First-principles data

- (11-20) α-germanium telluride surface (R3m, No. 160), d_slab = 10.4 Å: SCAN (remark: doubtful: it includes the strain energy of another functional's geometry) surface formation energy 0.37 J/m2
- (100) Al3P2As surface (Pmn2_1, No. 31), d_slab = 9.9 Å: RPBE (remark: doubtful: it includes the strain energy of another functional's geometry) surface formation energy 0.72 J/m2